Computed values

compound; symmetry; system; theory; surface energy per unit area [J/m^2]
Mg₅In₅Ga₂(31-3) surface; C2/m; top layer Mg₅In₅Ga₂, then Mg₅In₅Ga₂; DFT (r2SCAN); 0.5